amorphous Al2O3 with 7.2×10¹⁴ OH/cm², reaction O-H* + MoCl5 → O-MoCl4* + HCl at a full inhibitor layer of butylsilane (bound by SiH3(nBu) + H* → SiC4H11* + H2; 2.7 per nm²), less one molecule per cell,, 1.11 nm² slab cell, gas phase at 10 Pa; transition-state theory on HSE06-D3(BJ)//r2SCAN+rVV10 (remark: not checked against measurements; one patch of a glass that a learned potential made; the slab has a lower form; with estimated vibrations); Arrhenius activation energy Ea with the adsorbed state as initial state, T = 400 °C 0.98 eV; log10(k/s⁻¹) from the adsorbed state at 400 °C 5.9; log10 of the back-reaction rate constant in s⁻¹ at 400 °C 10.8; log10 of the reaction probability at 400 °C -2.0
amorphous HfO2 with 6.7×10¹⁴ OH/cm², reaction O-H* + Hf(NMe2)4 → O-Hf(NMe2)3* + HNMe2 (Hf(NMe2)4 = tetrakis(dimethylamido)hafnium) at a full inhibitor layer of (dimethylamino)trimethylsilane (bound by SiMe3(NMe2) + H* → SiC3H9* + C2H7N; 2.5 per nm²), less one molecule per cell,, 1.19 nm² slab cell, gas phase at 10 Pa; transition-state theory on HSE06-D3(BJ)//r2SCAN+rVV10 (remark: not checked against measurements; from a constrained structure, not a true saddle; one patch of a glass that a learned potential made; with estimated vibrations); Arrhenius activation energy Ea with the adsorbed state as initial state, T = 250 °C 0.02 eV; log10(k/s⁻¹) from the adsorbed state at 250 °C 9.7; log10 of the back-reaction rate constant in s⁻¹ at 250 °C 12.9; log10 of the reaction probability at 250 °C 0.0
amorphous SiO2 with 4.1×10¹⁴ OH/cm², reaction [C4H10O2Si]H* + HfCl4 → [C4H10O2Si]HfCl3* + HCl at a full inhibitor layer of butyltrihydroxysilane (bound by Si(nBu)(OH)3 + H* → SiC4H11O2* + H2O; 2.8 per nm²), 1.45 nm² slab cell, gas phase at 10 Pa; transition-state theory on r2SCAN+rVV10 (remark: not checked against measurements; one patch of a glass that a learned potential made; the slab has a lower form; with estimated vibrations); Arrhenius activation energy Ea with the adsorbed state as initial state, T = 250 °C 0.81 eV; log10 A (s⁻¹), reaction from the adsorbed state, 250 °C 13.1; log10(k/s⁻¹) from the adsorbed state at 250 °C 5.3; log10 of the back-reaction rate constant in s⁻¹ at 250 °C 12.1; Arrhenius activation energy for desorption of the gaseous product at 250 °C 0.30 eV; log10 of the product desorption prefactor in s⁻¹ (250 °C) 15.6
amorphous Si3N4 surface with 4.3 NH2 nm⁻² and 4.3 NH nm⁻², reaction [C2H4S2]H* + MoCl5 → [C2H4S2]MoCl4* + HCl at a full inhibitor layer of 1,2-ethanedithiol (bound by ethanedithiol + NH2* → C2H5S2* + NH3; 3.4 per nm²), 1.16 nm² slab cell, gas phase at 10 Pa; transition-state theory on HSE06-D3(BJ)//r2SCAN+rVV10 (remark: not checked against measurements; its edge-sharing tetrahedra may be unusually reactive; one patch of a glass that a learned potential made; the reference layer relaxed to a lower form; the slab has a lower form; with estimated vibrations); Arrhenius activation energy Ea with the adsorbed state as initial state, T = 400 °C 0.81 eV; log10(k/s⁻¹) from the adsorbed state at 400 °C 7.2; log10 of the back-reaction rate constant in s⁻¹ at 400 °C 7.9; log10 of the reaction probability at 400 °C -2.0
bare Ru(0001), reaction AlH3(NMe3) → AlH2(NMe3)* + H* (AlH3(NMe3) = trihydrido(trimethylamine)aluminium), 1.01 nm² cell, gas at 10 Pa; transition-state theory on optB88-vdW//r2SCAN+rVV10 (remark: r2SCAN+rVV10 missed its lab check on sticking probabilities); Arrhenius activation energy Ea with the adsorbed state as initial state, T = 250 °C 0.10 eV; log10(k/s⁻¹) from the adsorbed state at 250 °C 12.8; log10 of the back-reaction rate constant in s⁻¹ at 250 °C 12.9; log10 of the reaction probability at 250 °C 0.0
clean Si(100)-p(2×2) with buckled dimers, reaction SiH3Me → SiH2Me* + H* (SiH3Me = methylsilane), 1.18 nm² slab cell, gas phase at 10 Pa; transition-state theory on r2SCAN+rVV10 (remark: this method missed its lab check on sticking probabilities; a lower path may exist); Arrhenius activation energy Ea with the adsorbed state as initial state, T = 250 °C 0.27 eV; log10 A (s⁻¹), reaction from the adsorbed state, 250 °C 12.3; log10(k/s⁻¹) from the adsorbed state at 250 °C 9.6; log10 of the back-reaction rate constant in s⁻¹ at 250 °C -6.7; log10 of the reaction probability at 250 °C -1.1
bare tungsten(110), reaction HfCl4 → HfCl3* + Cl* at a full inhibitor layer of bis(dimethylamino)dimethylsilane (bound by SiMe2(NMe2)2 → SiC4H12N* + C2H6N*; 1.3 per nm²), 1.48 nm² slab cell, gas phase at 10 Pa; transition-state theory on r2SCAN+rVV10 (remark: not checked against measurements; from a constrained structure, not a true saddle; the inhibitors move aside, over an unknown barrier; the top may be a constrained point on the way into the layer; with estimated vibrations); Arrhenius activation energy Ea with the adsorbed state as initial state, T = 250 °C 0.19 eV; log10 A (s⁻¹), reaction from the adsorbed state, 250 °C 12.1; log10(k/s⁻¹) from the adsorbed state at 250 °C 10.3; log10 of the back-reaction rate constant in s⁻¹ at 250 °C 3.2; log10 of the forward turnover frequency in s⁻¹ at 250 °C, neglecting the reverse reaction 1.1
Cu native-oxide surrogate, Cu2O(100) with 5.6 bridging OH per square nanometer, reaction Mo(C6H6)2 → Mo(C6H6)* + C6H6, 1.43 nm² slab cell, gas phase at 10 Pa; transition-state theory on optB88-vdW//r2SCAN+rVV10 (remark: r2SCAN+rVV10 missed its lab check on sticking probabilities; a higher saddle may lie on the way; a lower path may exist; an unconfirmed saddle; its electronic state is in doubt; with estimated vibrations); Arrhenius activation energy Ea with the adsorbed state as initial state, T = 250 °C 1.54 eV; log10(k/s⁻¹) from the adsorbed state at 250 °C -1.2
clean C54-TiSi2(001), reaction HfCl4 → HfCl3* + Cl* at a full inhibitor layer of butylphosphonic acid (bound by BuPO3H2 → PC4H10O3* + H*; 3.8 per nm²), less one molecule per cell,, 1.57 nm² slab cell, gas phase at 10 Pa; transition-state theory on r2SCAN+rVV10 (remark: not checked against measurements; an unconfirmed saddle; other bonds change too; the slab has a lower form; with estimated vibrations); Arrhenius activation energy Ea with the adsorbed state as initial state, T = 250 °C 0.40 eV; log10 A (s⁻¹), reaction from the adsorbed state, 250 °C 13.1; log10(k/s⁻¹) from the adsorbed state at 250 °C 9.2; log10 of the back-reaction rate constant in s⁻¹ at 250 °C 12.4; log10 of the forward turnover frequency in s⁻¹ at 250 °C, neglecting the reverse reaction 4.1
bare TiN(100) surface, reaction RuO4 → RuO3* + O* at a full inhibitor layer of acetylacetone (enol) (bound by Hacac → C5H7O2* + ½ H2; 3.4 per nm²), 1.78 nm² slab cell, gas phase at 10 Pa; transition-state theory on rev-vdW-DF2//r2SCAN+rVV10 (remark: not checked against measurements; each molecule is taken to wait as the bound ion; from a constrained structure, not a true saddle; its electronic state is in doubt; the adsorbed precursor is ionized, so this holds only at about one per cell; the rate leaves out the wait in a deeper state, so may be far too fast; the top may be a constrained point on the way into the layer; with estimated vibrations); Arrhenius activation energy Ea with the adsorbed state as initial state, T = 250 °C 1.14 eV; log10(k/s⁻¹) from the adsorbed state at 250 °C 1.1
bare Cu(111), reaction RuO4 → RuO3* + O*, 0.88 nm² cell, gas at 10 Pa; transition-state theory on r2SCAN+rVV10 (remark: this method missed its lab check on sticking probabilities; a higher saddle may lie on the way); Arrhenius activation energy Ea with the adsorbed state as initial state, T = 250 °C 0.80 eV; log10 A (s⁻¹), reaction from the adsorbed state, 250 °C 13.0; log10(k/s⁻¹) from the adsorbed state at 250 °C 5.3; log10 of the back-reaction rate constant in s⁻¹ at 250 °C 7.7; log10 of the forward turnover frequency in s⁻¹ at 250 °C, neglecting the reverse reaction 4.2
hydrogen-terminated 4H-SiC(0001) surface with one H bonded to each topmost Si, reaction Si-H* + BuSH → Si-SBu* + H2 (BuSH = butanethiol), 0.98 nm² slab cell, gas phase at 10 Pa; transition-state theory on ωB97M-V//r2SCAN+rVV10 (remark: r2SCAN+rVV10 missed its lab check on sticking probabilities; on the hexagonally stacked one of this polytype's two terraces); Arrhenius activation energy Ea with the adsorbed state as initial state, T = 250 °C 2.40 eV; log10(k/s⁻¹) from the adsorbed state at 250 °C -11.4; log10 of the back-reaction rate constant in s⁻¹ at 250 °C -15.3; log10 of the reaction probability at 250 °C -24.4
AlN(0001), with NH2 on three in four of the top Al atoms and NH3 on the rest, reaction NH2* + BuSH → SBu* + NH3 (BuSH = butanethiol), 1.00 nm² cell, gas at 10 Pa; transition-state theory on optB88-vdW//r2SCAN+rVV10 (remark: r2SCAN+rVV10 missed its lab check on sticking probabilities; the polar slab has an unscreened field; the saddle may be that of another motion); Arrhenius activation energy Ea with the adsorbed state as initial state, T = 250 °C 1.96 eV; log10(k/s⁻¹) from the adsorbed state at 250 °C -5.9; log10 of the back-reaction rate constant in s⁻¹ at 250 °C -2.1; log10 of the reaction probability at 250 °C -17.6
hydroxylated m-ZrO2(-111) slab carrying 4.5 bridging OH per nm², reaction O-[C4H12NSi]* + Hf(NMe2)4 → O-Hf(NMe2)3* + [C4H12NSi]NMe2* (Hf(NMe2)4 = tetrakis(dimethylamido)hafnium) at a full inhibitor layer of bis(dimethylamino)dimethylsilane (bound by SiMe2(NMe2)2 + H* → SiC4H12N* + C2H7N; 2.3 per nm²), 1.33 nm² slab cell, gas phase at 10 Pa; transition-state theory on rev-vdW-DF2//r2SCAN+rVV10 (remark: not checked against measurements; from a constrained structure, not a true saddle; the reference layer relaxed to a lower form; with estimated vibrations); Arrhenius activation energy Ea with the adsorbed state as initial state, T = 250 °C 4.09 eV; log10(k/s⁻¹) from the adsorbed state at 250 °C -32.3; log10 of the reaction probability at 250 °C -47.9
bare molybdenum(110), reaction MoO2Br2 → MoO2Br* + Br* at a full inhibitor layer of bis(dimethylamino)dimethylsilane (bound by SiMe2(NMe2)2 → SiC6H17N2* + ½ H2; 2.0 per nm²), 1.54 nm² slab cell, gas phase at 10 Pa; transition-state theory on optB88-vdW//r2SCAN+rVV10 (remark: not checked against measurements; from a constrained structure, not a true saddle; the adsorbed precursor is ionized, so this holds only at about one per cell; the inhibitors move aside, over an unknown barrier; the rate leaves out the wait in a deeper state, so may be far too fast; the top may be a constrained point on the way into the layer; with estimated vibrations); Arrhenius activation energy Ea with the adsorbed state as initial state, T = 400 °C 0.31 eV; log10(k/s⁻¹) from the adsorbed state at 400 °C 10.1